Computed values

Within r²SCAN, TiMo (Imma) is found to have a reflectance at 450 nm of 56 %, a reflectance at 550 nm of 57 %, a reflectance at 633 nm of 58 % and a reflectance at 650 nm of 58 %.
Within r²SCAN, Mg2Ag5Zn5 (C2/m, no. 12) is found to have a reflectance at 450 nm of 70 %, a reflectance at 550 nm of 71 %, a reflectance at 633 nm of 73 % and a reflectance at 650 nm of 74 %.
Within r²SCAN, Mn2MoAl (P4/mmm, no. 123) is found to have a reflectance at 450 nm of 51 %, a reflectance at 550 nm of 48 %, a reflectance at 633 nm of 47 % and a reflectance at 650 nm of 47 %.
Within r²SCAN, PtSbS (P213, no. 198) is found to have a reflectance at 450 nm of 41 %, a reflectance at 550 nm of 40 %, a reflectance at 633 nm of 33 % and a reflectance at 650 nm of 33 %.
Within r²SCAN, W2Mo (Fmmm, no. 69) is found to have a reflectance at 450 nm of 54 %, a reflectance at 550 nm of 57 %, a reflectance at 633 nm of 56 % and a reflectance at 650 nm of 56 %.
Within r²SCAN, Sc5GeSe5 (C2/m) is found to have a reflectance at 450 nm of 33 %, a reflectance at 550 nm of 32 %, a reflectance at 633 nm of 31 % and a reflectance at 650 nm of 32 %.
Rh8InSb2 (Immm, no. 71) was studied in r²SCAN, where its reflectance at 450 nm equals 63 %, its reflectance at 550 nm equals 63 %, its reflectance at 633 nm equals 66 % and its reflectance at 650 nm equals 67 %.
SrYNi2In4 (Amm2, no. 38) was studied in r²SCAN, where its reflectance at 450 nm equals 50 %, its reflectance at 550 nm equals 51 %, its reflectance at 633 nm equals 54 % and its reflectance at 650 nm equals 54 %.